Fe4SnC2Se (space group P-6m2, no. 187) by LAK → magnetic moment 1.00 μB per atom
V6AlGa (space group P-4m2) by r²SCAN → magnetic moment 0.37 μB per atom
barium cobalt fluoride (BaCoF6) (space group R-3m, no. 166) by r²SCAN → magnetic moment 0.62 μB per atom
scandium silver copper fluoride (ScAgCu2F8) (space group I-4, no. 82), ε_biax = +3.6% in the (001) plane by HSE06 → magnetic moment 0.17 μB per atom
calcium rhodium oxide (CaRh2O6) (space group P-31m, no. 162) by TM → magnetic moment 0.44 μB per atom
Co2PtCu intermetallic (space group Pmmm, no. 47) by HSE06 → magnetic moment 1.10 μB per atom
Ba2PtNiO6 (space group Fm-3m) by HSE12 → magnetic moment 0.40 μB per atom
α-TeVO4, ε_biax = +0.5% in the (100) plane by r²SCAN → magnetic moment 0.17 μB per atom